1. VCr2 (#227): DFT-HSE06 wavenumber of the lowest-lying optical phonon at the Brillouin zone centre (negative if imaginary) 214.4 1/cm
2. MgCdSeS (#25), (001) biaxial strain, ε = -0.75%: HSE03 wavenumber of the lowest-lying optical phonon at the Brillouin zone centre (negative if imaginary) 36.69 1/cm
3. Sc3AlN4 (#139), under an applied pressure of 2.5 GPa: DFT-PBEsol wavenumber of the lowest-lying optical phonon at the Brillouin zone centre (negative if imaginary) 117.9 1/cm
4. AuAlS2 (#15), +1.5% equibiaxial strain in (001), other strain components zero: DFT-PBEsol wavenumber of the lowest-lying optical phonon at the Brillouin zone centre (negative if imaginary) 55.36 1/cm